Q: What does transition-state theory on HSE06-D3(BJ)//r²SCAN+rVV10 with a CCSD(T) cluster correction give for the etch step (*O)3SiCl + HCl(g) + H2O(g) → (*O)2SiCl2 + *OH + H2O(g) (HCl breaking the Si-O back bond, with H2O as the proton's relay) on amorphous SiO2 with a surface OH density of 4.1 nm⁻² (Si center with bond distances of 1.60, 1.62 and 1.64 Å to O and 2.04 Å to Cl before reaction, 1.64 Å bond cleaved, 1.45 nm² simulation cell) (remark: r2SCAN+rVV10 missed its lab check on barriers; one patch of a glass that a learned potential made; one site of one small amorphous model; the reference surface relaxed to a lower form; the surface is metastable, as it has a lower form)?
A: The log10 of the rate constant of crossing the barrier in s⁻¹ (from the adsorbed state, 25 °C) is -10.6, the log10 of the rate constant of crossing the barrier in s⁻¹ (from the adsorbed state, 250 °C) is -1.2 and the log10 of the rate constant of crossing the barrier in s⁻¹ (from the adsorbed state, 600 °C) is 3.8.

Task: estimate the transition-state theory on RPBE//r²SCAN+rVV10 result for the reaction O-H* + AlMe2(OiPr) → O-AlMe(OiPr)* + CH4 (first ligand exchange) on amorphous HfO2 with 6.7 OH/nm² (1.19 nm² supercell) (remark: r2SCAN+rVV10 missed its lab check on barriers; one patch of a glass that a learned potential made).
Answer: log10 of the rate constant of crossing the barrier in s⁻¹ (from the adsorbed state, 100 °C) -0.5, log10 of the rate constant of crossing the barrier in s⁻¹ (from the adsorbed state, 200 °C) 2.1, log10 of the rate constant of crossing the barrier in s⁻¹ (from the adsorbed state, 300 °C) 3.8 and log10 of the rate constant of crossing the barrier in s⁻¹ (from the adsorbed state, 400 °C) 5.0

Task: estimate the transition-state theory on HSE06-D3(BJ)//r²SCAN+rVV10 result for the ligand transfer F* + BCl3 → Cl* + BFCl2, which hands Cl to a top In atom (originally bonded to 3 O and 3 F) on surface-fluorinated bixbyite In2O3(111) (F coverage: 3.4 atoms/nm²) (1.78 nm² supercell) (remark: r2SCAN+rVV10 missed its lab check on barriers; a higher saddle may lie on the way; a lower path may exist; the barrier may be largely the molecule's release from another site).
Answer: log10 of the rate constant of crossing the barrier in s⁻¹ (from the adsorbed state, 150 °C) -4.3, log10 of the rate constant of crossing the barrier in s⁻¹ (from the adsorbed state, 250 °C) -0.9 and log10 of the rate constant of crossing the barrier in s⁻¹ (from the adsorbed state, 350 °C) 1.4

Task: estimate the transition-state theory on RPBE//r²SCAN+rVV10 result for the etch step *NH2 + *NH → *N + NH3(g) (NH3 forming from NH2 and a neighbouring NH; once the site has reacted with 3 HF) on bare beta-Si3N4(0001) (1.50 nm² supercell) (remark: not checked against measurements; the initial surface may have a lower form; the products lie above the transition state; the surface is metastable, as it has a lower form).
Answer: log10 of the rate constant of crossing the barrier in s⁻¹ (25 °C) -0.5, log10 of the rate constant of crossing the barrier in s⁻¹ (250 °C) 5.4 and log10 of the rate constant of crossing the barrier in s⁻¹ (600 °C) 8.7

Task: estimate the transition-state theory on r²SCAN+rVV10 result for the reaction SiH4(g) → SiH3* + H* (dissociative adsorption) at the two atoms of one dimer (bare Ge and bare Ge) on otherwise Cl-saturated Ge(001)(2×1) (2.56 nm² supercell) (remark: this method missed its lab check on barriers; the adsorbed state is at another site).
Answer: log10 of the rate constant of crossing the barrier in s⁻¹ (from the adsorbed state, 300 °C) 7.6, log10 of the rate constant of crossing the barrier in s⁻¹ (from the adsorbed state, 400 °C) 8.5 and log10 of the rate constant of crossing the barrier in s⁻¹ (from the adsorbed state, 500 °C) 9.2

Task: estimate the transition-state theory on HSE06-D3(BJ)//r²SCAN+rVV10 result for the etch step (*Si)SiF3 → *SiF + SiF2(g) (SiF2 leaving; once the site has reacted with 2 HF) on Si(111), with one H on each top Si atom (1.15 nm² cell) (remark: r2SCAN+rVV10 missed its lab check on barriers).
Answer: log10 of the rate constant of crossing the barrier in s⁻¹ (25 °C) -27.6, log10 of the rate constant of crossing the barrier in s⁻¹ (250 °C) -9.9 and log10 of the rate constant of crossing the barrier in s⁻¹ (600 °C) -0.5

Task: estimate the transition-state theory on HSE06-D3(BJ)//r²SCAN+rVV10 result for the reaction NH3(g) → NH2* + H* (dissociative adsorption; NH2 goes to the Si atom and H to the Ge atom) at the two atoms of one dimer (bare Si and bare Ge) on clean Si(001)-2x1 (2.36 nm² supercell) (remark: r2SCAN+rVV10 missed its lab check on barriers).
Answer: log10 of the rate constant of crossing the barrier in s⁻¹ (from the adsorbed state, 1000 °C) 8.2

Task: estimate the transition-state theory on HSE06-D3(BJ)//r²SCAN+rVV10 result for the reaction O-H* + O-GaEt2* → (O)2GaEt* + C2H6 (later ligand exchange; following O-H* + GaEt3 → O-GaEt2* + C2H6; the grafted Ga is bonded to one O and one OH of the surface) on hydroxylated α-Al2O3(0001), with 15.3 bridging OH per nm² (1.37 nm² cell) (remark: r2SCAN+rVV10 missed its lab check on barriers).
Answer: log10 of the rate constant of crossing the barrier in s⁻¹ (100 °C) -0.7, log10 of the rate constant of crossing the barrier in s⁻¹ (200 °C) 2.1, log10 of the rate constant of crossing the barrier in s⁻¹ (300 °C) 4.0 and log10 of the rate constant of crossing the barrier in s⁻¹ (400 °C) 5.2

Q: What does transition-state theory on HSE06-D3(BJ)//r²SCAN+rVV10 give for the reaction CH3* + H* → CH4(g) (recombinative desorption) at two neighbouring top atoms (Ga-CH3 and Ga-H) on otherwise hydrogen-terminated GaN(0001) surface with one substitutional scandium atom on the nearest same-sublattice top-layer site not bonded to the reaction site (0.75 ML H coverage, 1.05 nm² surface cell) (remark: r2SCAN+rVV10 missed its lab check on barriers; the surface rearranged as it relaxed)?
A: The log10 of the rate constant of crossing the barrier in s⁻¹ (700 °C) is -5.1, the log10 of the rate constant of crossing the barrier in s⁻¹ (900 °C) is -2.0 and the log10 of the rate constant of crossing the barrier in s⁻¹ (1100 °C) is 0.2.

Q: What does transition-state theory on rev-vdW-DF2//r²SCAN+rVV10 give for the ligand transfer F* + AlCl(CH3)2 → Cl* + AlF(CH3)2, which hands Cl to a top Ga atom (originally bonded to 3 F and 2 O; already with 2 Cl in place of as many F) on fluorine-passivated β-Ga2O3(010) with 11.6 fluorine atoms per nm² (1.37 nm² supercell) (remark: r2SCAN+rVV10 missed its lab check on barriers; a higher saddle may lie on the way; the products lie above the transition state; the surface is metastable, as it has a lower form)?
A: The log10 of the rate constant of crossing the barrier in s⁻¹ (from the adsorbed state, 150 °C) is 2.8, the log10 of the rate constant of crossing the barrier in s⁻¹ (from the adsorbed state, 250 °C) is 4.6 and the log10 of the rate constant of crossing the barrier in s⁻¹ (from the adsorbed state, 350 °C) is 5.7.

Q: What does transition-state theory on RPBE//r²SCAN+rVV10 give for the reaction F* + H* → HF(g) (recombinative desorption) at an atom of a step's edge and the lower terrace's nearest (Si-F and C-H) on otherwise H-covered 4H-SiC(000-1) with bilayer steps (2.62 nm² cell) (remark: r2SCAN+rVV10 missed its lab check on barriers; a state with two lone dangling bonds may have a lower, spin-polarized form; the products lie above the transition state; the saddle may be that of another motion)?
A: The log10 of the rate constant of crossing the barrier in s⁻¹ (1100 °C) is -2.5, the log10 of the rate constant of crossing the barrier in s⁻¹ (1350 °C) is 0.1 and the log10 of the rate constant of crossing the barrier in s⁻¹ (1600 °C) is 2.0.

Task: estimate the transition-state theory on HSE06-D3(BJ)//r²SCAN+rVV10 result for the reaction B(C2H5)3(g) → B(C2H5)2* + C2H5* (dissociative adsorption; B(C2H5)2 goes to the N atom and C2H5 to the Ga atom) at two top atoms that surface each other across a trough (bare Ga and bare N) on GaN(10-10) surface without adsorbates (1.32 nm² supercell) (remark: r2SCAN+rVV10 missed its lab check on barriers).
Answer: log10 of the rate constant of crossing the barrier in s⁻¹ (from the adsorbed state, 700 °C) 10.4, log10 of the rate constant of crossing the barrier in s⁻¹ (from the adsorbed state, 900 °C) 10.9 and log10 of the rate constant of crossing the barrier in s⁻¹ (from the adsorbed state, 1100 °C) 11.2

Q: What does transition-state theory on RPBE//r²SCAN+rVV10 give for the reaction N-H* + AlCl3 → N-AlCl2* + HCl (first ligand exchange) on NH2- and H-covered AlN(10-10), each outermost Al bearing one NH2 and each outermost N one H (0.93 nm² supercell) (remark: r2SCAN+rVV10 missed its lab check on barriers; the products lie above the transition state)?
A: The log10 of the rate constant of crossing the barrier in s⁻¹ (from the adsorbed state, 100 °C) is 7.6, the log10 of the rate constant of crossing the barrier in s⁻¹ (from the adsorbed state, 200 °C) is 8.7, the log10 of the rate constant of crossing the barrier in s⁻¹ (from the adsorbed state, 300 °C) is 9.5 and the log10 of the rate constant of crossing the barrier in s⁻¹ (from the adsorbed state, 400 °C) is 10.0.

Q: What does transition-state theory on RPBE//r²SCAN+rVV10 give for the reaction SiMe3* → SiMe2* + Me* (further dissociation; following SiMe3(NMe2) → SiMe3* + NMe2*; the grafted Si is bonded to three Mo of the surface) on bare Mo(110) (1.12 nm² cell) (remark: not checked against measurements)?
A: The log10 of the rate constant of crossing the barrier in s⁻¹ (100 °C) is 5.0, the log10 of the rate constant of crossing the barrier in s⁻¹ (200 °C) is 6.6, the log10 of the rate constant of crossing the barrier in s⁻¹ (300 °C) is 7.7 and the log10 of the rate constant of crossing the barrier in s⁻¹ (400 °C) is 8.4.

Task: estimate the transition-state theory on rev-vdW-DF2//r²SCAN+rVV10 result for the etch step *AlBr + *Br → AlBr2(g) (the Al is an adatom, and takes Br from the terrace) on Al(111) with 0.9×10¹⁴ Br/cm² on its terrace (1.10 nm² supercell) (remark: not checked against measurements; the products lie above the transition state; the saddle may be that of another motion).
Answer: log10 of the rate constant of crossing the barrier in s⁻¹ (25 °C) 11.8, log10 of the rate constant of crossing the barrier in s⁻¹ (250 °C) 12.1 and log10 of the rate constant of crossing the barrier in s⁻¹ (600 °C) 12.2

Q: What does transition-state theory on RPBE//r²SCAN+rVV10 give for the reaction Mg (adatom) + In (top layer) → Mg (top layer) + In (adatom) (an adatom's exchange into the top layer) on InAs(110) surface without adsorbates (1.57 nm² supercell) (remark: not checked against measurements)?
A: The log10 of the rate constant of crossing the barrier in s⁻¹ (400 °C) is 6.1, the log10 of the rate constant of crossing the barrier in s⁻¹ (550 °C) is 7.3 and the log10 of the rate constant of crossing the barrier in s⁻¹ (700 °C) is 8.1.